DFT results

formula; symmetry; system; method; remark; result
Si; Fd-3m; interstitial Zr at the 90° Shockley partial, Burgers vector 1/6⟨112⟩, line along ⟨110⟩, glide plane (111), core structure: glide set, with the single-period reconstruction, one defect per 15.4 Å of line; r2SCAN meta-GGA; "this method missed its lab check; the clean core has a lower form, which was corrected for"; "binding energy to the dislocation (positive if they attract, charge +1) 1.26 eV; binding energy to the dislocation (positive if they attract, charge 0) 1.54 eV"
SiC; P63mc; Cu on Si's site at the Si core of the Frank partial of vacancy type, 4H polytype, Burgers vector 1/4[0001], line along ⟨11-20⟩, fault plane (0001), lowest core structure found, one defect per 12.3 Å of line; HSE06 on r²SCAN geometries; "the same calculation in r2SCAN missed its lab check in Si; the clean core has a lower form, which was corrected for"; "binding energy to the dislocation (positive if they attract, Fermi level 0.59 eV above the valence band) 3.44 eV; binding energy to the dislocation (positive if they attract, Fermi level 2.27 eV above the valence band) 2.80 eV"